Formula; Space group; Case; Functional; Lattice thermal conductivity within one 100 nm grain (a) [W/(m K)]; Lattice thermal conductivity within one 100 nm grain (b) [W/(m K)]; Lattice thermal conductivity within one 100 nm grain (c) [W/(m K)]
CaGe(PO4)2; C2/c; at 600 K; r2SCAN meta-GGA; 1.6; 2.9; 2.0